{"compound": "zincblende BeS", "space_group": "F-43m, no. 216", "system": "Sn dopant on a Be site, 1 in every 27 substituted", "method": "DFT-HSE06", "lattice constant a [Å]": 4.917, "mean distance from the doped site to its 4 nearest neighbours [Å]": 2.577, "change in volume per atom [%]": 4.000}
{"compound": "2H-NbS2", "space_group": "P63/mmc", "system": "Re substituting for Nb, 25% Re", "method": "r2SCAN+D3(BJ)", "lattice constant a [Å]": 3.312, "lattice constant c [Å]": 11.71, "mean distance from the doped site to its 6 nearest neighbours [Å]": 2.397, "change in volume per atom [%]": -2.957}
{"compound": "BaOsTeO6", "space_group": "P312", "method": "DFT-r2SCAN", "lattice constant a [Å]": 5.324, "lattice constant c [Å]": 5.731}
{"compound": "iron platinum nitride Fe3PtN", "space_group": "R-3m, no. 166", "system": "O dopant on a N site, 1 in every 7 substituted", "method": "DFT-r2SCAN", "lattice constant a [Å]": 5.446, "lattice constant c [Å]": 6.669, "mean distance from the doped site to its 6 nearest neighbours [Å]": 1.979, "change in volume per atom [%]": 0.290}
{"compound": "barium zinc aluminum germanide BaZn2AlGe", "space_group": "I4mm, no. 107", "method": "DFT-r2SCAN", "lattice constant a [Å]": 4.498, "lattice constant c [Å]": 10.87}
{"compound": "Sr4Ag", "space_group": "Fdd2", "method": "DFT-PBEsol", "lattice constant a [Å]": 14.36, "lattice constant b [Å]": 15.04, "lattice constant c [Å]": 8.634, "density [g/cm³]": 3.265, "mean distance to the nearest neighbour [Å]": 3.092, "shortest distance between two atoms [Å]": 3.086}
{"compound": "L12 TaRh3", "system": "Sn dopant on a Ta site, 1 in every 8 substituted", "method": "DFT-r2SCAN", "lattice constant a [Å]": 3.871, "mean distance from the doped site to its 12 nearest neighbours [Å]": 2.776, "change in volume per atom [%]": 0.573}
{"compound": "titanium niobium gallium antimonide Ti7Nb3Ga3Sb3", "space_group": "P-62m, no. 189", "method": "DFT-r2SCAN", "lattice constant a [Å]": 7.843, "lattice constant c [Å]": 5.284}
{"compound": "strontium calcium zinc nitride SrCa2ZnN", "space_group": "P4/mmm, no. 123", "method": "DFT-r2SCAN", "lattice constant a [Å]": 4.873, "lattice constant c [Å]": 5.244}
{"compound": "YInI6", "space_group": "C2", "method": "HSE06+D3", "lattice constant a [Å]": 7.468, "lattice constant b [Å]": 12.94, "lattice constant c [Å]": 7.576, "density [g/cm³]": 4.618, "mean distance to the nearest neighbour [Å]": 2.942, "β of the conventional cell [°]": 108.6}
{"compound": "La-Rh-Pd-Ga compound LaRhPdGa2", "space_group": "I-4m2, no. 119", "system": "Ag dopant on a Pd site, 1 in every 5 substituted", "method": "DFT-r2SCAN", "lattice constant a [Å]": 4.247, "lattice constant c [Å]": 10.67, "mean distance from the doped site to its 4 nearest neighbours [Å]": 2.559, "change in volume per atom [%]": 0.625}
{"compound": "wolframite-type MgWO4", "space_group": "P2/c, no. 13", "system": "Sb dopant on a W site, 1 in every 4 substituted", "method": "DFT-r2SCAN", "lattice constant a [Å]": 4.671, "lattice constant b [Å]": 5.687, "lattice constant c [Å]": 4.991, "mean distance from the doped site to its 6 nearest neighbours [Å]": 1.988, "change in volume per atom [%]": 0.996}
{"compound": "Cu-Hf-Sn compound Cu4Hf3Sn4", "space_group": "I-42m, no. 121", "method": "DFT-r2SCAN", "lattice constant a [Å]": 6.121, "lattice constant c [Å]": 12.21}
{"compound": "Sc-Pd-Ni compound Sc4PdNi3", "space_group": "R-3m, no. 166", "system": "Ag dopant on a Pd site, 1 in every 4 substituted", "method": "DFT-r2SCAN", "lattice constant a [Å]": 4.517, "lattice constant c [Å]": 22.15, "mean distance from the doped site to its 14 nearest neighbours [Å]": 2.995, "change in volume per atom [%]": 0.728}
{"compound": "TaV2N", "space_group": "C2/m", "method": "DFT-r2SCAN", "lattice constant a [Å]": 7.966, "lattice constant b [Å]": 4.403, "lattice constant c [Å]": 2.840, "density [g/cm³]": 9.957, "mean distance to the nearest neighbour [Å]": 2.015, "β of the conventional cell [°]": 96.32}
{"compound": "Ba2Mg2Sb2O", "space_group": "P63/mmc, no. 194", "method": "DFT-PBEsol", "lattice constant a [Å]": 4.748, "lattice constant c [Å]": 19.92}
{"compound": "sodalite-type Ca4Al6O13", "system": "Cu dopant on a Ca site, 1 in every 8 substituted", "method": "DFT-r2SCAN", "lattice constant a [Å]": 8.729, "mean distance from the doped site to its 4 nearest neighbours [Å]": 2.070, "change in volume per atom [%]": -2.234}
{"compound": "fluorite-type AuAl2", "method": "DFT-r2SCAN", "lattice constant a [Å]": 6.010, "measured": "a = 6 Å (fluorite, 298 K)"}
{"compound": "Zr-Nb-Rh compound Zr2NbRh", "space_group": "P4/mmm, no. 123", "method": "DFT-r2SCAN", "lattice constant a [Å]": 3.310, "lattice constant c [Å]": 6.904}
{"compound": "Nb2Tl5S4Br9", "space_group": "C2/m", "method": "DFT-r2SCAN", "lattice constant a [Å]": 12.56, "lattice constant b [Å]": 16.09, "lattice constant c [Å]": 7.266}
{"compound": "Ag-In-Sn compound Ag6InSn", "space_group": "P-6m2, no. 187", "method": "DFT-r2SCAN", "lattice constant a [Å]": 5.988, "lattice constant c [Å]": 4.791}
{"compound": "ordered Cd0.25Zn0.75O", "space_group": "Pm, no. 6", "method": "DFT-r2SCAN", "lattice constant a [Å]": 5.370, "lattice constant b [Å]": 3.304, "lattice constant c [Å]": 5.823}
{"compound": "4H-ZnS", "space_group": "P63mc, no. 186", "system": "B dopant on a Zn site (site 2 of 2), 1 in every 16 substituted", "method": "DFT-r2SCAN", "lattice constant a [Å]": 3.791, "lattice constant c [Å]": 12.29, "mean distance from the doped site to its 4 nearest neighbours [Å]": 2.006, "change in volume per atom [%]": -2.352}
{"compound": "indium gallium aluminum arsenide InGa2AlAs4", "space_group": "I-42m, no. 121", "method": "DFT-r2SCAN", "lattice constant a [Å]": 5.780, "lattice constant c [Å]": 11.54}